{"compound": "monoclinic Na2CdGe2S6", "space_group": "Cc, No. 9", "system": "on the r2SCAN structure", "method": "HSE06 with spin-orbit coupling", "calculated smallest valence-to-conduction band separation at the same k-point [eV]": 3.42}